Simulation summary

crystal, space group, theory, volume [Å³/atom]
intermetallic SrCa2Zn, No. 71, r²SCAN, 36.2
Ca2La3N4 (calcium lanthanum nitride), No. 12, r²SCAN, 19.9
Ba6SeS4, No. 63, r2SCAN+rVV10, 34.7
Sr2NiSi, R3m, r2SCAN+rVV10, 29.9
Cs8I3Br4, No. 12, r2SCAN+rVV10, 55.2
Ba3PS, No. 11, r2SCAN+rVV10, 40.6
CoFeTe4 (cobalt iron telluride), No. 14, r²SCAN, 22.3
Sr7Y6F31 (strontium yttrium fluoride), No. 146, r²SCAN, 13.4